Computed values

| Formula | System | Functional | Remark | Result |
|---|---|---|---|---|
| Ge monovacancy near the interface between GeO<sub>2</sub> and Ge(001) | 0.1 Å from interface 2 in a-GeO<sub>2</sub>, coordinated by 1 Ge and 3 O | r²SCAN | one site in one model; the defect moves or rebonds away from this site; includes a wider rearrangement of the stack; the same calculation in HSE06 missed its lab check | defect effective U parameter centered on charge state -1 -1.53 eV |
| oxygen vacancy (V_O) in the vicinity of the β-Ga<sub>2</sub>O<sub>3</sub>(-201)/amorphous Al<sub>2</sub>O<sub>3</sub> interface | a-Al<sub>2</sub>O<sub>3</sub> side, 3.4 Å from interface 1, site with 3 Al nearest neighbors | TASK | one site in one model; a lower structure may be missing; the same calculation in HSE06 missed its lab check | defect effective U parameter centered on charge state +1 -0.55 eV |
| interstitial F near the interface of amorphous Al2O3 on amorphous InGaZn4O7 | 5.3 Å into the amorphous Al2O3 from interface 1, bonded to 2 Al at charge +1, bonded to 1 Al at charge -1 | HSE | one site in one model; includes a wider rearrangement of the stack; involves a charge at which the stack's own anions bond to each other; its depth differs with its charge; this method missed its lab check | defect effective U parameter centered on charge state 0 -0.05 eV |
| a Ge vacancy near the interface of SiO2 on Si0.5Ge0.5(001) strained to Si | 3.3 Å into the Si0.5Ge0.5 from interface 2, at a site bonded to 2 Ge + 2 Si | TASK | one site in one model; a nearby site is lower; a lower state of another sort isn't counted; not converged with the cell's size; the same calculation in HSE06 missed its lab check | defect effective U parameter centered on charge state 0 0.09 eV |
| near-interface Si vacancy, SiO<sub>2</sub> on relaxed (001) Si<sub>0.25</sub>Ge<sub>0.75</sub> | 8.0 Å into Si<sub>0.25</sub>Ge<sub>0.75</sub> from interface 1, local environment 3 Ge + 1 Si | HISS | one site in one model; includes a wider rearrangement of the stack; not converged with the cell's size; the same calculation in HSE06 missed its lab check | defect effective U parameter centered on charge state -1 0.27 eV; defect effective U parameter centered on charge state -2 0.38 eV; defect effective U parameter centered on charge state -3 0.39 eV |
| P substituting for In near the pseudomorphic In<sub>0.5</sub>Ga<sub>0.5</sub>As/InP(001) interface | 1.0 Å into InP from interface 1, local environment 2 As + 2 P | TASK | one site in one model; the same calculation in HSE06 missed its lab check | defect effective U parameter centered on charge state +1 0.17 eV; defect effective U parameter centered on charge state 0 0.47 eV |
| N on O's site near the interface of amorphous Al2O3 on amorphous InGa3Zn2O8 | 1.1 Å into the amorphous InGa3Zn2O8 from interface 1, at a site bonded to 2 Ga + 1 In | TASK | one site in one model; includes a wider rearrangement of the stack; not converged with the cell's size; the same calculation in HSE06 missed its lab check | defect effective U parameter centered on charge state +2 0.11 eV; defect effective U parameter centered on charge state +1 -0.28 eV; defect effective U parameter centered on charge state 0 -0.59 eV |
| interstitially incorporated H close to where an amorphous Al<sub>2</sub>O<sub>3</sub> film meets a single layer of MoS<sub>2</sub> | 0.3 Å from interface 2 on the monolayer MoS<sub>2</sub> side, q = +1: bonded to 1 O, q = -1: bonded to 1 S | HSE06+D3(BJ) | one site in one model; includes a wider rearrangement of the stack; its depth differs with its charge; this method missed its lab check | defect effective U parameter centered on charge state 0 -3.21 eV |
| a Ga vacancy near the interface of pseudomorphic Al0.5Ga0.5N on GaN(0001) | 3.6 Å into the GaN from interface 1, the Ga face, (0001), of GaN against Al0.5Ga0.5N, at a site bonded to 4 N | r²SCAN | one site in one model; the same calculation in HSE06 missed its lab check | defect effective U parameter centered on charge state -1 0.40 eV; defect effective U parameter centered on charge state -2 0.41 eV |
| In replacing As near the interface of HfO<sub>2</sub> on In-terminated InAs(001) | 1.1 Å into the InAs from interface 2, the lower cation-terminated (001) face of InAs against HfO2, at a site bonded to 4 In | HISS | one site in one model; the same calculation in HSE06 missed its lab check | defect effective U parameter centered on charge state -1 0.14 eV |
| Si on C's site near the interface of SiO2 on 4H-SiC(1-100) | 5.6 Å into the 4H-SiC from interface 1, at a site bonded to 4 Si | HISS | one site in one model; the same calculation in HSE06 missed its lab check | defect effective U parameter centered on charge state +1 0.58 eV |
| Al-on-Si substitution near the SiO<sub>2</sub>/polar Al<sub>0.25</sub>Ga<sub>0.75</sub>N interfaces | 2.4 Å on the a-SiO<sub>2</sub> side of interface 1, Al<sub>0.25</sub>Ga<sub>0.75</sub>N(0001) metal face, site bonded to 4 O atoms | r²SCAN | one site in one model; involves a charge at which the stack's own anions bond to each other; the same calculation in HSE06 missed its lab check | defect effective U parameter centered on charge state 0 0.33 eV |
| Ga vacancy near the interface of Si<sub>3</sub>N<sub>4</sub> on the polar faces of Al<sub>0.25</sub>Ga<sub>0.75</sub>N | Al<sub>0.25</sub>Ga<sub>0.75</sub>N (000-1) N-face against Si<sub>3</sub>N<sub>4</sub>, interface 2, 3.9 Å into Al<sub>0.25</sub>Ga<sub>0.75</sub>N, site bonded to 4 N | HSE | one site in one model; a nearby site is lower; a lower state of another sort isn't counted; the defect moves or rebonds away from this site; this method missed its lab check | defect effective U parameter centered on charge state -1 0.20 eV |
| a Ga vacancy near the interface of pseudomorphic Al0.25Ga0.75N on GaN(0001) | 6.1 Å into the Al0.25Ga0.75N from interface 2, the N face, (000-1), of GaN against Al0.25Ga0.75N, at a site bonded to 4 N | HSE | one site in one model; this method missed its lab check | defect effective U parameter centered on charge state -1 0.35 eV; defect effective U parameter centered on charge state -2 0.42 eV |
| Si monovacancy near the interface between Si<sub>3</sub>N<sub>4</sub> and Si(001) | 3.8 Å into Si from interface 1, 4-fold Si-coordinated site | HISS | one site in one model; the defect moves or rebonds away from this site; includes a wider rearrangement of the stack; the carrier is trapped on other atoms nearby; not converged with the cell's size; the same calculation in HSE06 missed its lab check | defect effective U parameter centered on charge state +1 -0.25 eV |
| extra O atom at an interstitial site near the amorphous Al<sub>2</sub>O<sub>3</sub>/amorphous SiO<sub>2</sub> interface | d = 2.7 Å from interface 1 into a-Al<sub>2</sub>O<sub>3</sub>, first shell: 1 Al / 1 Si (charge 0), 3 Al (charge -2) | TASK | one site in one model; includes a wider rearrangement of the stack; the defect moves or rebonds away from this site; not converged with the cell's size; its depth differs with its charge; the same calculation in HSE06 missed its lab check | defect effective U parameter centered on charge state -1 -1.24 eV |
| interstitial H near the interface of SiO2 on Si0.75Ge0.25(110) strained to Si | 9.5 Å into the Si0.75Ge0.25 from interface 2, bonded to 2 Si at charge +1, bonded to 1 Si at charge -1 | HSE | one site in one model; this method missed its lab check | defect effective U parameter centered on charge state 0 -0.54 eV |
| oxygen vacancy (V_O) in the vicinity of the β-Ga<sub>2</sub>O<sub>3</sub>(010)/amorphous SiO<sub>2</sub> interface | site with 3 Ga nearest neighbours, 3.7 Å into β-Ga<sub>2</sub>O<sub>3</sub> from interface 1 | r²SCAN | one site in one model; the same calculation in HSE06 missed its lab check | defect effective U parameter centered on charge state +1 -0.38 eV |
| an O vacancy near the interface of orthorhombic HfO2(100) on amorphous Al2O3 | 5.9 Å into the orthorhombic HfO2 from interface 1, at a site bonded to 3 Hf | TASK | one site in one model; the same calculation in HSE06 missed its lab check | defect effective U parameter centered on charge state 0 1.12 eV; defect effective U parameter centered on charge state -1 -0.14 eV |
| Ga-site vacancy close to the HfO<sub>2</sub>/GaN(0001) interface | GaN (000-1) N-face against HfO<sub>2</sub>, interface 2, 1.6 Å into GaN, site bonded to 4 N | HISS | one site in one model; the defect moves or rebonds away from this site; includes a wider rearrangement of the stack; not converged with the cell's size; the same calculation in HSE06 missed its lab check | defect effective U parameter centered on charge state +3 -0.46 eV |
| N_O near the Al<sub>2</sub>O<sub>3</sub>/GaN(0001) interface | 1.1 Å inside the amorphous Al<sub>2</sub>O<sub>3</sub> from interface 1, where it meets the Ga face (0001) of GaN, site with bonds to 2 Al and 1 Ga | HSE | one site in one model; includes a wider rearrangement of the stack; not converged with the cell's size; its depth differs with its charge; this method missed its lab check | defect effective U parameter centered on charge state +3 0.06 eV; defect effective U parameter centered on charge state +2 1.01 eV |
| interstitial O near the interface of amorphous HfO2 on amorphous In3GaZn2O8 | 4.3 Å into the amorphous In3GaZn2O8 from interface 2, bonded to 1 In + 2 O at charge +2, bonded to 3 In + 1 Zn at charge -2 | HSE | one site in one model; includes a wider rearrangement of the stack; not converged with the cell's size; its depth differs with its charge; this method missed its lab check | defect effective U parameter centered on charge state 0 1.50 eV |
| Si monovacancy near the interface between SiO<sub>2</sub> and Si(111) | 7.8 Å into Si from interface 2, 4-fold Si-coordinated site | HSE | one site in one model; a nearby site is lower; a lower state of another sort isn't counted; this method missed its lab check | defect effective U parameter centered on charge state +1 0.07 eV; defect effective U parameter centered on charge state 0 0.83 eV; defect effective U parameter centered on charge state -1 0.20 eV |
| O vacancy in the vicinity of the a-SiO<sub>2</sub>/a-La<sub>2</sub>O<sub>3</sub> interface | 0.1 Å from interface 2 in a-SiO<sub>2</sub>, coordinated by 2 La and 1 Si | TASK | one site in one model; a nearby site is lower; a lower state of another sort isn't counted; includes a wider rearrangement of the stack; not converged with the cell's size; the same calculation in HSE06 missed its lab check | defect effective U parameter centered on charge state +1 -0.89 eV |